At the Stillinger-Weber (force field) level, Cd$_{5}$STe$_{4}$ (R3m, No. 160) (+0.8% strain applied along the [11-20] axis) shows an elastic strain energy of 0.380 meV atom⁻¹ and a longitudinal stress in uniaxial tension (+) or compression (−) of 0.477 GPa.